{"compound": "amorphous InGaZnO4 (cooled at 270 K/ps)", "system": "Ga atom (neighbours O at 1.87, 1.90, 1.94 and 2.04 Å; H at 1.70 Å; nearest metal Ga at 3.04 Å; 1.7 Å from the defect) at an O vacancy holding two H (charge 0; as two H on metals; the missing O was bonded to 2 In and 2 Ga; nearest metals Ga at 1.8 Å, In at 2.1 Å, Ga at 2.4 Å, In at 2.5 Å and In at 3.6 Å)", "method": "DFT-r2SCAN", "remark": "not checked against measurements; a learned potential made the glass; with the core hole its sign may differ", "Ga 1s binding energy shift in the initial-state approximation, relative to the Ga mean in the pristine film [eV]": 0.47, "Ga 1s BE shift (initial state only, same atom, defective minus pristine) [eV]": 0.40}
{"compound": "amorphous Ga2O3 (a-Ga2O3)", "system": "Ga atom (bonded to 4 O and 1 H; to 5 O without the defect; 1.81 Å from the defect) at an O vacancy holding two H (charge 0; as two H on metals; the missing O was bonded to 3 Ga; nearest metals Ga at 1.8 Å, Ga at 1.8 Å, Ga at 2.5 Å, Ga at 3.1 Å and Ga at 3.5 Å)", "method": "DFT-r2SCAN", "remark": "not checked against measurements; a learned potential made the glass; with the core hole its sign may differ", "Ga 1s binding energy shift in the initial-state approximation, relative to the Ga mean in the pristine film [eV]": 0.64, "Ga 1s BE shift (initial state only, same atom, defective minus pristine) [eV]": 0.67}